DFT results

The tungsten-hydrogen pair (W_{Hf}–H_{i}) in m-HfO2 (charge -1, spin 1, about C1 symmetry, nucleus: Hf with 7 O at 2.03 to 2.27 Å, 3.3 Å from the atom with the most spin) was studied in HSE06, where its site spin magnetisation (Voronoi-cell integration) equals 0.005 electrons, its l = 0 projected spin population in the atom's PAW sphere equals 0.001 electrons and its d contribution to the site's PAW-sphere spin magnetisation equals 0.004 electrons.

Within HSE06, Al on Zr's site next to W on Hf's site in HfZrO4 (Pc) (polar orthorhombic phase, Hf and Zr in alternate (001) planes, charge -2, spin 3/2, about C1 symmetry, nucleus: Zr with 7 O at 2.02 to 2.41 Å, 3.06 Å from the atom with the most spin) is found to have a site spin magnetisation (Voronoi-cell integration) of 0.071 electrons, a l = 0 projected spin population in the atom's PAW sphere of 0.004 electrons, a site-projected net spin of p character (PAW sphere) of 0.001 electrons, a d contribution to the site's PAW-sphere spin magnetisation of 0.044 electrons and an atomic f spin population ρf (PAW sphere) of 0.001 electrons.

Within DD-PBE0 on HSE06 geometries, sulfur at a substitutional site (SSi) in Si (charge +1, spin 1/2, about Td symmetry, nucleus: Si with 4 Si at 2.36 to 2.37 Å, 5.87 Å from the atom with the most spin, mean of 12 alike) is found to have a site spin magnetisation (Voronoi-cell integration) of 0.006 electrons.

Within r2SCAN on HSE06 geometries, the gallium-hydrogen pair (Ga_{Si}–H_{i}) in 4H-SiC (4H polytype, charge -1, spin 1/2, on the quasi-cubic site of Si, about Cs symmetry, nucleus: Si with 4 C at 1.89 to 1.91 Å and 1 H at 2.00 Å, 2.0 Å from the atom with the most spin) (remark: this charge is never the stable one) is found to have a site spin magnetisation (Voronoi-cell integration) of 0.014 electrons.

Within PBEsol on HSE06 geometries, iron incorporated on the titanium sublattice (FeTi) in rutile TiO2 (No. 136) (charge -1, spin 5/2, about D2h symmetry, nucleus: Fe with 6 O at 2.00 to 2.02 Å, part of the defect and with the most spin) is found to have a site spin magnetisation (Voronoi-cell integration) of 3.947 electrons.